## *MoOCl → *MoCl + *O over Mo(321)
r2SCAN+rVV10//rev-vdW-DF2 results
remark: this method puts whole depositions too far uphill
energy change of the surface reaction, each species adsorbed on its own: -0.25 eV

## amorphous oxide with a metal composition of In:Ga:Zn = 3:1:1, Zn atom (bonded to 3 O; to 4 O without the defect; 3.51 Å from the defect) at an O vacancy holding two H (charge +2; as one H on metal and a hydroxyl; the missing O was bonded to 1 In and 3 Zn; nearest metals In at 2.0 Å, Zn at 2.1 Å, Zn at 2.3 Å, Zn at 2.8 Å and Zn at 3.1 Å)
r²SCAN results
remark: such values missed their lab check; a learned potential made the glass
⁶⁷Zn quadrupolar coupling constant C_Q: 54.1 MHz
asymmetry parameter of the nuclear quadrupole interaction: 0.25

## oxygen vacancy in Mo(110)/amorphous Al$_2$O$_3$/Mo(110) capacitor stack, 3-fold Al-coordinated site in a-Al$_2$O$_3$, 3.3 Å from the electrode's outermost plane at interface 2, 8.9×10¹³ cm⁻²
LAK results
remark: one site in one model; includes a wider rearrangement of the stack; another form of the defect shifts it differently; only its sign was checked against measurements
electron Schottky barrier shift (positive if the effective work function rises): -0.60 eV

## α-cristobalite SiO$_2$(101) with 4.9 single Si-OH groups per nm², reaction O-H* + O-BCl2* → (O)2BCl* + HCl (later ligand exchange; following O-H* + BCl3 → O-BCl2* + HCl; the grafted B is bonded to one O of the surface), surface cell area 1.63 nm²
transition-state theory on RPBE//r2SCAN+rVV10 results
remark: r2SCAN+rVV10 missed its lab check on barriers
log10 k (k in s⁻¹) at 100 °C: -3.4
log10 k (k in s⁻¹) at 200 °C: -0.5
log10 k (k in s⁻¹) at 300 °C: 1.4
log10 k (k in s⁻¹) at 400 °C: 2.8

## Mo monomer on Co(0001) with a quarter of the first-layer atoms replaced by Pt
RPBE results
remark: functionals disagree on its spin; the added element's arrangement is assumed
d(ad–Co), shortest, most stable site: 2.25 angstrom
z$_{ad}$ − z$_{top}$(clean) at the lowest-energy site: 1.42 angstrom
atoms-in-molecules (AIM) charge at the lowest-energy site: 0.51 e
unsigned Hirshfeld spin moment of the adatom in its ground-state adsorption site: 1.14 μ_B

## single Nb atom on freestanding GaS monolayer with one S vacancy in the top S layer, adsorption geometry, approach from the underside
r2SCAN+rVV10 results
remark: this method missed its lab check; the atom pulls one of the sheet's from its place
out-of-plane position relative to the sheet centre plane: -1.96 angstrom

## otherwise H-covered Ge(110), band of the bend of GeH bonded to three Ge (mixed with the wag of AsH2 bonded to Ge; 5 modes per cell) at the reacting site after the step AsH3(g) → AsH2* + H* (at two bonded surface atoms (bare Ge and bare Ge)), 1.4 nm² cell
rev-vdW-DF2 results
remark: not checked against measurements; the product may have lower forms
per-cell infrared absorption intensity for light polarized normal to the surface: 7.3 km/mol

## Si(110) slab with the remaining surface sites capped by H atoms, reaction F* + H* → HF(g) (recombinative desorption) at two bonded surface atoms (Si-F and Ge-H), 1.25 nm² surface cell
RPBE//r2SCAN+rVV10 results
remark: r2SCAN+rVV10 missed its lab check on barriers
barrier height ΔE‡: 2.61 eV
reverse activation energy relative to the adsorbed products: 0.33 eV
overall energy barrier including desorption (largest rise from any state to a subsequent one): 2.61 eV

## polar orthorhombic Hf$_{0.5}$Zr$_{0.5}$O$_2$ (space group Pca2₁), film orientation (111), biaxial strain -2%, one Hf$_{16}$Zr$_{16}$O$_{64}$ SQS, switching path: uniform, via tetragonal
r²SCAN results
remark: not checked against measurements
ΔE$_{sw}$ (switching barrier): 50.6 meV per formula unit
spontaneous polarisation along c, taken as half the switched charge: 56.2 μC cm⁻²

## the gas-phase dissociative ionization e⁻ + CoF(OH) → Co(OH) + F⁺ + 2 e⁻
CCSD(T)//ωB97X-D3(BJ) results
remark: not checked against measurements
thermodynamic energy threshold E$_{thr}$ at 0 K: 22.82 eV

## β-gallia, Ga vacancy defect, at the Ga site with 4 O neighbors (average distance 1.84 Å), spin moment 2 μB in the -1 charge state and 1 μB in the -2 charge state, with the -2 charge state in a metastable structure
HSE06 results
remark: one charge is never the lowest (negative U); the carrier changes its orbital on the way; such barriers missed their lab check, and real ones can be far lower
activation barrier for capture of an electron at charge -1, Marcus model: 0.12 eV

## an N vacancy near the interface of SiO2 on Si3N4, 3.1 Å into the amorphous Si3N4 from interface 1, at a site bonded to 3 Si
TASK results
remark: one site in one model; a nearby site is lower; a lower state of another sort isn't counted; not converged with the cell's size; the same calculation in HSE06 missed its lab check
effective correlation energy U_eff at charge state -2: -1.82 eV
effective correlation energy U_eff at charge state -3: 1.68 eV